According to evGW@r2SCAN, MgCuAgHfTe4 (I-4) has a computed band gap of 2.05 eV.
According to PBEsol, ordered LaAuSb0.5P0.5 (P3m1) has a computed band gap of 0.00 eV.
According to CAM-B3LYP, CdSc2O4 (Fd-3m) has a computed band gap of 7.63 eV.
At the r2SCAN level, Y2Ni2Ga (Immm) shows a computed band gap of 0.00 eV.
According to HSE06, BaRuAs (P4/nmm) has a computed band gap of 0.00 eV.
At the WC level, NiAs-type TiS (uniaxially strained by -2.4% along [1-100]) shows a computed band gap of 0.00 eV.
At the HSE06 level, ordered Ba0.5Sr0.5TiN2 (I-4) shows a computed band gap of 3.07 eV.
According to HSE06, Sc2SeTe2 (R-3m) (+1.5% shear deformation between [1-100] and [11-20]) has a computed band gap of 0.75 eV.